DFT results

1. gaseous GeF3⁻, singlet, anion of: trifluorogermyl radical: ωB97X-D3(BJ) Hirshfeld partial charge on germanium 0.08 e, net charge on each F atom from Hirshfeld population analysis -0.36 e
2. gaseous Ti(SMe)4⁺, doublet, rearranged, cation of: tetrakis(methanethiolato)titanium: ωB97X-D3(BJ) shortest Ti–S interatomic distance 2.198 Å
3. the hcp Ru(0001) / 28.1 O atoms per nm² / hcp Ru(0001) junction, listed from the bottom up, close-packed rows parallel: RPBE (remark: the same calculation in r2SCAN missed its lab check; an idealized interface; a small or negative work is unsure; a lower structure may exist) work of separation for the easiest cleavage plane -0.09 J/m^2
4. Si(GeH₃)(SiH₃)₂-H + HO₂⁻ reaction (Si-H oxidation in water, cluster model of SiGe), stepwise oxidative pathway, 1 M etchant, 3 added explicit waters: LC-ωPBE-D3(BJ)/SMD//B3LYP-D4 (remark: this method missed its lab check) Gibbs free energy of the reactant complex relative to the separated reactants at 25 °C 32.7 kJ/mol, activation free energy from the separated reactants to the first transition state (Si–O bond formation) at 25 °C 41.4 kJ/mol, free energy of the adduct intermediate relative to the isolated reactants at 25 °C 33.2 kJ/mol, relative free energy ΔG of transition state 2 (H–O formation with rupture of Si–H and O–O) at 25 °C with the separated reactants taken as zero 121.1 kJ/mol, free energy of the product complex with respect to the isolated reactants at 25 °C -407.6 kJ/mol
5. proton bound to O at the 180° domain wall on (11-20) in R3c LiNbO3, Y wall, defect charged +1, at (0.875, 0.25, 0.625) of the rhombohedral cell of the unpolarized parent, 82 Å² of wall for each defect: r2SCAN+rVV10 (remark: not checked against measurements; uncorrected for its images' field, which can attract the wall) trapping energy of the defect at the domain wall, positive if attractive 0.058 eV, abs(ΔE) between the two domains 0.000 eV
6. ordered Hf₀.₅Zr₀.₅O₂ (space group Pc), nearest-neighbor F_O–V_O pair, polar orthorhombic phase, Hf and Zr in alternate (001) planes, charge -3, on the O site with 2 Hf at 2.04 to 2.13 Å and 1 Zr at 2.17 Å and the O site with 2 Zr at 2.04 to 2.16 Å and 1 Hf at 2.13 Å, atom: O with 2 Hf at 2.06 to 2.17 Å and 2 Zr at 2.16 to 2.77 Å, 5.4 Å from the defect: HSE06 ΔSCF on r2SCAN geometries (remark: such values missed their lab check) O 1s core-level shift relative to the same site in the perfect crystal -0.90 eV, O 1s BE shift referenced to the mean over O sites in the pristine host -0.67 eV
7. reaction Mo((CH3)3CN)* + O* → Mo(CH3C(CH2)(CH3)N)* + OH* on Mo(321): harmonic transition-state theory on rev-vdW-DF2 (remark: this method missed its lab check on barriers) log10(kf/s⁻¹) at 200 °C, per site at unit coverages -4.1, log10(kf/s⁻¹) at 300 °C, per site at unit coverages -1.3, log10(kf/s⁻¹) at 400 °C, per site at unit coverages 0.7, log10 of the reverse rate constant in s⁻¹ at 300 °C, per site at unit coverages 1.5
8. gas-phase dissociative ionization e⁻ + WCp2 → WCp⁺ + Cp + 2 e⁻: PBE0-D3(BJ)//ωB97X-D3(BJ) (remark: not checked against measurements; a ground state's spin is unsure) minimum energy thermochemically required for the reaction at 0 K 12.06 eV
9. C-type Y₂O₃, point defect V_O, spin magnetic moments of 0 and 1 μB in charge states +2 and +1, respectively: HSE06 hybrid DFT (remark: the host also self-traps holes; such values missed their lab check) 0 K emission peak width (FWHM) for capture of a VBM hole by the +1 charge state 0.49 eV
10. clean α-Al₂O₃(0001) surface, I atom (bonded to Al of the surface) of reacted TiI4 (split into I3Ti (on Al and O) and I (on Al)), at a coverage of 0.73/nm²: r2SCAN on r2SCAN+rVV10 geometries (remark: other products may be lower) initial-state Bader charge of I (no core hole) -0.79 e, Bader charge on I in the core-hole state, including the charge of the hole 0.05 e, adsorbate's uptake of Bader electrons in response to core ionisation (overstates the charge transfer) 0.17
11. gas-phase reaction [BiI3]2 → 2 BiI3: ωB97M(2)//PBE0-D3(BJ) (remark: not checked against measurements) enthalpy of dissociation at 298 K 49.9 kJ/mol
12. Ga₂O₃ with an amorphous structure, Ga atom (bonded to 4 O; 2.25 Å from the defect) at interstitial H (charge -1; as H on metal; nearest metals Ga at 1.5 Å, Ga at 2.3 Å, Ga at 3.0 Å, Ga at 3.4 Å and Ga at 3.5 Å): r2SCAN meta-GGA (remark: not checked against measurements; a learned potential made the glass; usually not the lowest form at this charge; includes a lasting rearrangement of the glass; without the cell's charged background, about 0.2 eV higher per unit of positive charge; with the core hole its sign may differ) Ga 1s binding energy shift in the initial-state approximation, relative to the Ga mean in the pristine film 0.19 eV, initial-state Ga 1s core-level binding energy shift relative to the same atom in the defect-free structure -0.16 eV
13. clean (010) face of orthorhombic NiSi (Pnma, shortest axis b), Cl atom (bonded to Mo) of intact adsorbed MoOCl4, at a coverage of 0.89/nm²: r2SCAN on r2SCAN+rVV10 geometries (remark: the thin slab distorts; the surface is metastable, as it has a lower form; at best metastable, as a reacted form is lower) initial-state Bader charge of Cl (no core hole) -0.49 e
14. IrAl (space group Pm-3m), self-supporting film (orientation (100), thickness 1.95 nm), 13-layer slab, Al-terminated on both sides: PBEsol on rescaled r2SCAN geometries (remark: the relaxation wasn't fully converged) Fermi-level DOS per atom 0.375 states/(eV atom)
15. clean (001) face of TiSi₂ in the C54 structure, surface Ti atom (bonded to 6 Si, and to O of the adsorbate; level with the adsorbate-free surface's top heavy atom) beside adsorbed atomic O, at a coverage of 0.64/nm²: RPBE ΔSCF on r2SCAN+rVV10 geometries (remark: its lab check passed, but had no case like this; the thin slab distorts; the surface is metastable, as it has a lower form) Ti 2p3/2 binding energy shift relative to the substrate peak 0.72 eV
16. free-standing TiO₂(110) thin film (rutile, P42/mnm, 3 cation layers), without adsorbed species: r2SCAN on r2SCAN+rVV10 geometries (remark: not checked against measurements; these methods wrongly put other TiO2 phases below rutile) energy relative to bulk rutile (P42/mnm) 378.2 meV per cation
17. a-Si₃N₄ with 4.3 NH₂/nm² and 4.3 NH/nm², etch step (*N)3Si(NH2) + H2O(g) → (*N)2Si(NH2)(OH) + *NH (H2O breaking the Si-N back bond), Si site with initial Si-N bond lengths of 1.72, 1.75, 1.77 and 1.77 Å, cleavage of the 1.77 Å bond, 1.16 nm² surface cell: r2SCAN+rVV10 (remark: one patch of a glass that a learned potential made; one site of one small amorphous model; the surface is metastable, as it has a lower form) zero-point vibrational energy (ZPVE) correction to the barrier height from the adsorbed state -0.07 eV, zero-point energy correction to the TS energy with respect to the isolated reactants 0.04 eV, ΔZPE for reactant adsorption 0.11 eV
18. isolated neutral Cl–As atom pair, head-on impact, CM-frame energies, lowest electronic state obtained: scalar-relativistic CCSD(T) (remark: not checked against measurements) distance of closest approach at 1 eV 1.677 Å, distance of closest approach at 3 eV 1.608 Å, distance of closest approach at 10 eV 1.460 Å, distance of closest approach at 30 eV 1.262 Å, distance of closest approach at 100 eV 0.993 Å, distance of closest approach at 300 eV 0.735 Å
19. gaseous Si(nPr)F3⁺, doublet, cation of: trifluoro(propyl)silane: ωB97X-D3(BJ) Si(center)–C(ligand) distance 1.999 Å, Si(center)–F(ligand) distance 1.553 Å, narrowest C–Si–F angle 103 deg, largest angle subtended at Si by C and F 106 deg, F–Si–F interatomic angle 114 deg
20. a-InGaZnO₄ (cooling rate 270 K/ps), Ga atom (bonded to 5 O at 1.82 to 2.12 Å), undefected host, quenched structure no. 3: HSE06 on r2SCAN geometries (remark: such values missed their lab check; a learned potential made the glass; the sign means little, as η is near 1) C_Q (e²qQ/h) of ⁷¹Ga 24.6 MHz
21. gaseous MoC4F6O4 in the saturated vapor over solid Mo2(O2CCF3)4, molecular crystal, space group P-1, 1 formula unit per primitive cell: rev-vdW-DF2 (remark: this method missed its lab check on differences between like compounds; melting and decomposition are ignored; this method overstates metal-organics' vapor pressures, on average over tenfold; a very soft mode may overstate the entropy and pressure; this functional's sublimation energies depend on the pseudopotentials) molar fraction at a saturation vapour pressure of 1 Torr 1.9e-41
22. gaseous Ru(allyl)Br(CO)3, name: (allyl)bromotricarbonylruthenium: ωB97M-V//ωB97X-D3(BJ) Ru 4d contribution to the orbital occupied by the extra electron in the rearranged anion 40 %, C 2p contribution to the orbital occupied by the extra electron in the rearranged anion 25 %, C 2s contribution to the orbital occupied by the extra electron in the rearranged anion 12 %, O 2p contribution to the orbital occupied by the extra electron in the rearranged anion 8 %, Br 4p contribution to the orbital occupied by the extra electron in the rearranged anion 7 %, contribution from outside the free atoms' occupied shells to the added electron's orbital in the rearranged anion 7 %
23. wet-chemical oxidation of the Ge–Ge bond in the germanium model GeH₂F-GeH₃ with aqueous H₂O₂ as the oxidant, stepwise oxidative pathway, 1 M etchant, 3 added explicit waters: ωB97M-V/SMD//B3LYP-D4 (remark: this method missed its lab check) Gibbs free energy of the reactant complex relative to the separated reactants at 25 °C 25.6 kJ/mol, free energy of the adduct intermediate relative to the isolated reactants at 25 °C 71.1 kJ/mol, Gibbs energy of the second transition state relative to the separated reactants (2 Ge-O bonds form, Ge-Ge breaks and O-O breaks, 25 °C) 130.6 kJ/mol, free energy of the product complex with respect to the isolated reactants at 25 °C -346.9 kJ/mol
24. an isolated pair of neutral Sc and Rb atoms, lowest electronic state found: scalar-relativistic r2SCAN energy separation of the two lowest-lying electronic configurations found at an internuclear distance of 0.25 Å 0.05 eV, energy separation of the two lowest-lying electronic configurations found at an internuclear distance of 0.3 Å 0.06 eV, energy separation of the two lowest-lying electronic configurations found at an internuclear distance of 0.35 Å 0.34 eV, energy separation of the two lowest-lying electronic configurations found at an internuclear distance of 0.6 Å 0.66 eV, energy separation of the two lowest-lying electronic configurations found at an internuclear distance of 0.7 Å 0.09 eV, energy separation of the two lowest-lying electronic configurations found at an internuclear distance of 0.8 Å 0.55 eV